Computed values

Calculations on titanium indium lead nitride (Ti<sub>4</sub>InPbN<sub>2</sub>) [P-6m2, #187] ((0001) plane strained biaxially by -2.4%) with MACE-MPA-0 (machine-learned potential) yield a strain energy E<sub>s</sub> of 15.76 meV/atom and a mean in-plane stress σ<sub>∥</sub> (positive = tensile) of -7.261 GPa. Calculations on PbZn<sub>5</sub>S<sub>4</sub>Te<sub>2</sub> [R3, #146] with SevenNet-l3i5 (machine-learned potential) yield a bulk modulus K of 49 GPa. Calculations on vanadium tin platinum selenide (VSn<sub>2</sub>PtSe<sub>8</sub>) [P3m1, #156] (ε_[0001] = -0.8%, uniaxial) with MS-PBEl yield a net spin moment of 0.1 μ_B/atom. Calculations on CsGeSb [P6<sub>3</sub>mc, #186] (in the CsSnSb lattice) with r²SCAN yield a ⟨d<sub>NN</sub>⟩ of 3.224 Å and an average of the 3 shortest interatomic distances from the Ge site of 2.881 Å. With LDA, we obtain for RbBrCl<sub>2</sub> [R-3m, #166] an elastic Debye temperature θ<sub>D</sub> of 179.0 K. With LDA, we obtain for Cr2NbVO8 [Pmmm] (on the lattice of Ti2NbVO8) a density of states N(E) averaged over approximately E<sub>F</sub> ± 0.4 eV of 0.396 states/eV per atom, a DOS spin polarization near E<sub>F</sub> of 82.01 % and a maximum local spin moment of 2.362 Bohr magnetons. Calculations on ordered Ba<sub>0.25</sub>Sr<sub>0.25</sub>Ca<sub>0.5</sub>ZnGe [C2/m, #12] with PET-MAD-S 1.6 (machine-learned potential) yield a cell volume per atom of 24 Å^3/atom. With GFN1-xTB (tight binding), we obtain for cobalt palladium nickel silicide (CoPdNi<sub>2</sub>Si<sub>4</sub>) [Pm, #6] ((001) plane strained biaxially by +1.5%) a strain energy E<sub>s</sub> of 2.983 meV/atom and a mean in-plane stress σ<sub>∥</sub> (positive = tensile) of 2.412 GPa. Calculations on barium vanadium iodide (BaVI<sub>4</sub>) [P2/m, #10] with PET-OMat-S+D3(BJ) (machine-learned potential) yield an E<sub>f</sub> of -1.3 eV atom⁻¹. With GGA-PBEsol, we obtain for ordered ZnSn<sub>0.5</sub>Si<sub>0.5</sub>P<sub>2</sub> [I-4, #82] (remark: without LO-TO splitting) an ω<sub>max</sub>(Γ) of 456 1/cm. With GGA-PBEsol, we obtain for Cs<sub>2</sub>CdClI<sub>3</sub> [Immm, #71] (remark: doubtful) a hole conductivity effective mass (directional harmonic mean) of 1.140 m_0. Calculations on calcium magnesium germanide (Ca<sub>3</sub>MgGe<sub>6</sub>) [Pm, #6] with HSE06 yield a density of states N(E) averaged over approximately E<sub>F</sub> ± 0.2 eV of 0.102 states/eV per atom. With GGA-PBEsol, we obtain for magnesium manganese silicide (MgMnSi) [P4/nmm, #129] a bulk modulus K of 102 GPa. Calculations on cesium copper fluoride (CsCuF<sub>6</sub>) [R-3, #148] with PBEsol+U yield a theoretical band gap of 0.9 eV. With LDA, we obtain for Bi2Te3-type In<sub>2</sub>Te<sub>3</sub> [R-3m, #166] (1 GPa) a theoretical band gap of 0.0 eV. Measurements on In2Te3 (sphalerite, high-temperature, F-43m) at ambient pressure find a band gap of 1.0 eV (298 K, approximate). With GGA-PBEsol, we obtain for Fe8Al2Si [C2/m] (spins ferromagnetic) a net spin moment of 1.0 μ_B/atom.